{"compound": "acetylacetone (enol) adsorbed on Si(100)-(2×1), with one H on each dimer atom", "system": "0.85 intact molecules per nm²", "method": "r²SCAN+rVV10", "remark": "at best metastable, as a reacted form is lower in r2SCAN+rVV10", "shortest nonbonded distance from adsorbate O to surface Si [Å]": 3.26, "largest change in O-H bond length on adsorption [Å]": -0.018}
{"compound": "O2 on the (101) face of low-cristobalite SiO2 bearing 4.9 single silanol groups per nm²", "system": "0.61 intact molecules per nm²", "method": "r²SCAN+rVV10", "shortest nonbonded distance from adsorbate O to surface Si [Å]": 3.38, "largest change in O-O bond length on adsorption [Å]": 0.001}